Calculations on the gas-phase dissociative ionization e⁻ + BMe3(PMe3) → BMe2(PMe3) + CH3⁺ + 2 e⁻ with ωB97M-V//ωB97X-D3(BJ) (remark: not checked against measurements) yield a 0 K thermochemical threshold energy of 13.42 eV.
Calculations on the gas-phase dissociation W(CO)5(PMe3)⁺ → W(CO)5⁺ + PMe3 with ωB97M-V//ωB97X-D3(BJ) (remark: not checked against measurements; far from the other functionals) yield a dissociation energy (T = 0 K) of 3.00 eV.